DFT results

Calculations on the point defect Al<sub>i</sub> in α-aluminum oxide (charge -2, spin 1/2, about C3 symmetry, nucleus: O with 4 Al at 1.82 to 2.00 Å, 3.67 Å from the atom with the most spin, mean of 3 alike) with r²SCAN on HSE06 geometries (remark: the state is in doubt) yield a ¹⁷O quadrupole coupling constant of 2.12 MHz and a local spin population from Voronoi analysis of 0.002 electrons. With r²SCAN on HSE06 geometries, we obtain for the (As<sub>Si</sub> + H<sub>i</sub>) complex in low quartz (silica) (charge -1, spin 1/2, about C1 symmetry, nucleus: O with 1 Si at 1.58 Å and 1 As at 1.98 Å, 1.98 Å from the atom with the most spin) (remark: this charge is never the stable one) a ¹⁷O quadrupole coupling constant of 3.57 MHz and a local spin population from Voronoi analysis of 0.058 electrons. With HSE06, we obtain for the point defect Ru<sub>i</sub> in baddeleyite-type hafnia (charge +2, spin 1, about Ci symmetry, nucleus: O with 4 Hf at 2.18 to 2.29 Å, 2.64 Å from the atom with the most spin, mean of 2 alike) (remark: the ground state is unsure; the sign means little, as η is near 1) a ¹⁷O quadrupole coupling constant of 1.34 MHz and an asymmetry parameter η of 0.92.